Simulation summary

Co2WNb2Ti (space group I4mm) | DFT (PBEsol) | volume per atom: 14.4 Å³/atom
Ti3Te4 (space group R-3) | r2SCAN meta-GGA | volume per atom: 28.8 Å³/atom
Au2SnSb (space group P4/mmm) | optB88-vdW | enthalpy of formation: 0.04 eV/atom
Bi2MgO4 (space group C2/m) | r2SCAN meta-GGA | volume per atom: 14.4 Å³/atom
L12 Mn3Ge, +1.6% biaxial strain in the (111) plane | GAM | volume per atom: 15.4 Å³/atom
B5AlN4P2 (space group R3) | r2SCAN meta-GGA | lattice constant a: 4.948 Å | lattice parameter c: 15.20 Å | mass per unit volume: 3.076 g/cm³ | mean nearest-neighbor separation: 1.623 Å
MoTa4Hf (space group Amm2) | MACE-MPA-0 (machine-learned potential) | lowest optical phonon frequency at Γ (imaginary shown as negative): 61.22 cm⁻¹
Pd12NbZrSb2 (space group I4/mmm) | r2SCAN meta-GGA | lattice constant a: 8.028 Å | lattice parameter c: 7.923 Å | mass per unit volume: 11.09 g/cm³ | mean nearest-neighbor separation: 2.784 Å | min. Zr–1NN distance: 2.800 Å | maximum first-shell Zr–neighbour separation r_max: 2.850 Å
InGaTe2 (space group P3m1) | HSE06+D3 | calculated lowest direct band-gap energy E_dir: 0.981 eV | Hill shear modulus: 11.71 GPa | modulus of elasticity (Hill average): 14.04 GPa | elastic tensor component C11: 33.97 GPa | elastic tensor component C12: -12.64 GPa | elastic tensor component C13: -8.09 GPa
AtBr2F (space group Cmc21) | HSE06+D3 (remark: doubtful: it relaxed to a cell whose proportions differ from the given one's by over 8%) | calculated lowest direct band-gap energy E_dir: 2.328 eV | harmonic average of the effective mass of holes over crystal directions: 1.807 m0
ordered Mg0.2Zn0.8O (space group Immm) | MACE-MPA-0+D3(BJ) (machine-learned potential) | lowest optical phonon frequency at Γ (imaginary shown as negative): 120.7 cm⁻¹
Ta2NbS4 (space group Pm) | PET-MAD-S 1.6 (machine-learned potential) (remark: without LO-TO splitting) | maximum zone-center phonon frequency (no LO-TO splitting): 399 cm⁻¹
B31 RhGe, +0.75% shear strain between [010] and [001] | optB86b-vdW | calculated Eg: 0.00 eV [lab value: unstrained RhGe (B31 (MnP type), Pnma): band gap 0 eV (a metal, no gap)]
ZnYAsO (space group P4/nmm) | MACE-MPA-0 (machine-learned potential) | enthalpy of formation: -1.87 eV/atom
Cu2Cr3TaS8 (space group R-3m), spins up-up-down | HISS | net magnetization: 0.21 Bohr magnetons per atom
Ga6PAs5 (space group C2) | DD-RSH-CAM | calculated lowest direct band-gap energy E_dir: 1.573 eV